Crystal & System & Theory & Remark & Binding energy to a neighbouring Zr vacancy (positive if they attract) [eV] \\
\hline
rhodium in place of an zirconium atom in amorphous Ru$_{50}$Zr$_{50}$ & averaged over the different sites & PBEsol on r²SCAN geometries & not checked against measurements; a learned potential made the glass; only 1 site gave a value; sites were chosen for an easy hop of the host's atom & -0.04 \\